Formula & Symmetry & System & Method & Remark & Result \\
\hline
Fe-Ni compound FeNi$_5$ & Amm2, #38 & - & r2SCAN & - & lattice parameter along the a axis 4.035 Å; lattice parameter b 2.473 Å; c-axis lattice parameter 12.88 Å \\
Hf-Rh-Co compound Hf$_3$Rh$_2$Co & P4/mmm, #123 & - & LDA & doubtful: a missing or small moment may come from starting with too little spin, or none & electronic density of states near the Fermi level (within about 0.4 eV) 0.928 states/eV per atom \\
yttrium scandium nitride YScN$_2$ & I4$_1$/amd, #141 & (110) surface plane, 16.6 Å thin film & HSE06 & - & theoretical E$_{gap}$ 1.35 eV \\
Fe-Pd-Au compound FePd$_2$Au & P4/mmm, #123 & (110) surface plane, 7.8 Å thin film & PET-OMat-S (machine-learned potential) & - & E$_{surf}$ 1.41 J/m^2 \\